The (11-20) surface of NiCoPd [P3m1] (6.6 Å film) was studied in DFT-PBE, where its magnetic moment equals 1.02 μB/atom. Within DFT-PBE, the (001) face of α-iron (15.6 Å thick layer) is found to have a magnetic moment of 2.42 μB/atom. Within DFT-r2SCAN, a (110)-oriented slab of IrV (~8 Å thick, outermost Ir replaced by Pt) (remark: doubtful) is found to have a magnetic moment of 0.27 μB/atom. Within DFT-PBE, a (110)-oriented slab of Mn2NiPd (about 8 Å thick, orientation given in the ordered crystal's axes, with cobalt in place of the outermost manganese) is found to have a magnetic moment of 1.62 μB/atom.